Calculated properties

[LC-ωPBE-D3(BJ)/SMD//B3LYP-D4] aqueous oxidation of the Ge-H bond of GeH(GeH3)2-H (a cluster model of germanium) by H2O2 with H3O⁺, concerted oxidation pathway, 3 extra explicit waters, 1 mol L⁻¹ pre-associated etchant (remark: this method missed its lab check; ωB97M-V's barriers for Ge and SiGe are far above those from measured etch rates): Gibbs energy of activation at 25 °C taken as the largest increase from the reactants or any preceding minimum = 141.2 kJ mol⁻¹, lg(k/s⁻¹) per bond from Eyring theory at 25 °C and c(preassociated etchant) = 1 mol/L = -11.9